O vacancy near the interface of SiO2 on the polar faces of 4H-SiC, in a-SiO2 0.9 Å from interface 1, the Si-face 4H-SiC(0001)/a-SiO2 interface | HISS (remark: one site in one model; shallow levels aren't counted) | q(E_F = E_VBM), 4H-SiC 2 e | q at E_F = E_CBM (4H-SiC) 0.00 e